| Crystal | Space group | Method | E_f [eV/atom] | expt. |
|---|---|---|---|---|
| In₆LaBa₅ | Immm | r²SCAN | -0.55 | - |
| AuLa₄GeO | Cmcm | r²SCAN | -1.41 | - |
| AlIr₃Y₃ | Cmcm | r²SCAN | -0.96 | - |
| ordered Hf₀.₅Ti₂.₅C₂ | C2/m | r²SCAN | -0.81 | - |
| Sc5Pd4Zn | P4/mmm | r²SCAN | -0.81 | - |
| IrNi₃Y₂P₄ | P4̄m2 | r²SCAN | -1.04 | - |
| Zn₂Ag₂Mg₇ | Imm2 | r²SCAN | -0.05 | - |
| C₁₁H₁₈Cl₂N₄OZn | P1̄ | r²SCAN+rVV10 | -0.29 | - |
| Zn3Ga | I4/mmm | r²SCAN | 0.07 | - |
| C₁₄H₂₄O₂ | P2₁ | r²SCAN+rVV10 | -0.24 | - |
| RhFe₂Zr₃ | P4/mmm | r²SCAN | -0.33 | - |
| ScAuBa₂O₆ | R3̄m | r²SCAN | -2.29 | - |
| AlY₄SiO₈N | P2₁/c | r²SCAN | -3.45 | - |
| Pa₂Rb₃O₅F₂ | I4/mmm | r²SCAN | -3.27 | - |
| Rb3Cu2Cl7 | Ccce | r²SCAN+U+rVV10 | -1.53 | - |
| ZnCa₂Sb₂ | Pnma | r²SCAN+rVV10 | -0.96 | - |
| CsPuBr5 | P-1 | r²SCAN+rVV10 | -1.75 | - |
| dizirconium silicide (Zr₂Si) | P6̄2m | r²SCAN | -0.77 | Zr2Si (CuAl2 type, I4/mcm): formation enthalpy = -50 kcal/mol (298 K) |
| Hf₅B₆ | Cmmm | r²SCAN | -0.86 | - |
| ScZnRbF₆ | Imma | r²SCAN | -3.44 | - |
| CoSrSb₂ | P2₁/m | r²SCAN+rVV10 | -0.53 | - |
| Ni₃CuO₄ | Cmmm | r²SCAN+U | -1.09 | - |
| Hf10AgSb5 | I422 | r²SCAN | -0.49 | - |
| VSe₃ | P2₁/m | r²SCAN+rVV10 | -0.59 | - |
| PdNiAs | Pnma | r²SCAN | -0.34 | - |
| SnInRh | I4/mmm | r²SCAN | -0.42 | - |
| RbSrCdCl5 | C2/c | r²SCAN+rVV10 | -2.15 | - |
| TlPb8O4Br9 | P4/n | r²SCAN+rVV10 | -1.19 | - |
| Pt₃Ir₃Zr₁₀ | P6̄2m | r²SCAN | -0.86 | - |
| TiSr₂GeO₆ | Fm3̄m | r²SCAN | -2.98 | - |
| Pt₄Y₃Ca₃ | Amm2 | r²SCAN | -1.02 | - |
| MnSb₂S₄ | C2/m | r²SCAN+rVV10 | -0.53 | - |